DD-RSH-CAM gives Mg-site Pb in MgO a nearest-neighbour Pb–O distance, charge state +2 of 2.11 Å, a Pb off-site displacement, q = +2 of 0.00 Å, a nearest-neighbour Pb–O distance, charge state +1 of 2.23 Å, a Pb off-site displacement, q = +1 of 0.00 Å, a nearest-neighbour Pb–O distance, charge state 0 of 2.33 Å and a Pb off-site displacement, q = 0 of 0.00 Å.
DD-RSH-CAM predicts that La-site Pb in hexagonal La2O3 has a nearest-neighbour Pb–O distance, charge state +1 of 2.17 Å, a Pb off-site displacement, q = +1 of 0.24 Å, a nearest-neighbour Pb–O distance, charge state -1 of 2.36 Å and a Pb off-site displacement, q = -1 of 0.08 Å.
HSE06 hybrid DFT predicts that Zr-site Pb in HfZrO4 (space group P-1, #2) (an ordered alloy) (remark: this charge state isn't settled) has a nearest-neighbour Pb–O distance, charge state +2 of 2.07 Å, a Pb off-site displacement, q = +2 of 0.22 Å, a nearest-neighbour Pb–O distance, charge state 0 of 2.10 Å, a Pb off-site displacement, q = 0 of 0.04 Å, a nearest-neighbour Pb–O distance, charge state -2 of 2.25 Å and a Pb off-site displacement, q = -2 of 0.11 Å.